First-principles data

compound	case	theory	remark	weakening of adsorption relative to the clean surface (positive if weaker) [eV]
NH2NH adsorbed on Ru(0001) precovered with 0.6 cymene per nm²	1.59 nm² cell, cymene: p-cymene	RPBE//rev-vdW-DF2	the same calculation in rev-vdW-DF2 missed its lab check on clean surfaces; the clean surface's cell may differ in width	0.17
BH2 adsorbed on Mo(110) precovered with 2.9 (CH3)3CN per nm²	1.75 nm² cell	RPBE//rev-vdW-DF2	the same calculation in rev-vdW-DF2 missed its lab check on clean surfaces; the clean surface's cell may differ in width	0.33
Ir(MeCp)(chd) adsorbed on Ir(111) precovered with 1.2 (MeCp) per nm²	1.61 nm² cell, chd: 1,3-cyclohexadiene	rev-vdW-DF2	this method missed its lab check on clean surfaces; it binds differently on the clean surface	0.30
Al(N(CH3)3) adsorbed on Rh(111) precovered with 9.9 AlCl per nm²	1.01 nm² cell	optB88-vdW//rev-vdW-DF2	the same calculation in rev-vdW-DF2 missed its lab check on clean surfaces; an adsorbed state may be short-lived; it binds differently on the clean surface	2.49
N(CH3)2 adsorbed on the Si-terminated (112) surface of tetragonal MoSi2 precovered with Si at 15.7 nm⁻²	A = 1.65 nm²	RPBE//rev-vdW-DF2	the same calculation in rev-vdW-DF2 missed its lab check on clean surfaces; the surface itself rearranges; the layer rearranges into a lower form than its reference; the search may have missed a lower arrangement of the layer; the layer is metastable; the clean surface's cell may differ in width	-0.26
Al(CH3)3 adsorbed on Al-terminated θ-CuAl2(001) precovered with 2.2 hfac per nm²	1.83 nm² cell, hfac: hexafluoroacetylacetonate	optB88-vdW//rev-vdW-DF2	the same calculation in rev-vdW-DF2 missed its lab check on clean surfaces; the layer rearranges into a lower form than its reference; the search may have missed a lower arrangement of the layer; the clean surface's cell may differ in width; it binds differently on the clean surface	0.26
CH3 adsorbed on Si-terminated IrSi(011) (axes b < a < c) precovered with 3.2 (Cp) per nm²	A = 1.57 nm²	optB88-vdW//rev-vdW-DF2	the same calculation in rev-vdW-DF2 missed its lab check on clean surfaces; the clean surface's cell may differ in width	0.35
adsorbed CO2 on NiAl(110) (mixed Al/Ni termination, CO precoverage 8.5 nm⁻²)	A = 0.94 nm²	RPBE//rev-vdW-DF2	the same calculation in rev-vdW-DF2 missed its lab check on clean surfaces; it binds differently on the clean surface	-0.05
Pt(MeCp)(CH3)3 adsorbed on Si-terminated PtSi(011) (axes b < a < c) precovered with 3.8 N(CH3)2 per nm²	A = 1.58 nm²	rev-vdW-DF2	this method missed its lab check on clean surfaces; it binds differently on the clean surface	0.51
SiH2Cl2 adsorbed on Si-terminated C54-TiSi2(111) precovered with 8.8 Si per nm²	1.36 nm² cell	r2SCAN+rVV10//rev-vdW-DF2	the same calculation in rev-vdW-DF2 missed its lab check on clean surfaces; an adsorbed state may be short-lived; it binds differently on the clean surface	0.11